hydroxylated hexagonal (wurtzite) ZnO(10-10) with terminal OH at 3.0, bridging OH at 3.0 and H2O at 3.0 per nm², surface Zn atom (bonded to 4 O, and to O of the adsorbate; 1.4 Å below the adsorbate-free surface's top heavy atom) beside reacted acetic acid (split into C2H3O2 (on Zn) and H (on O)), at a coverage of 0.75/nm² by HSE06 ΔSCF on r²SCAN+rVV10 geometries (remark: its calibration, in a metal, may not carry over; other products may be lower) -> Zn 2p3/2 BE (vs. E_vac of the adsorbate-free surface, one-point calibration to experiment) 1026.29 eV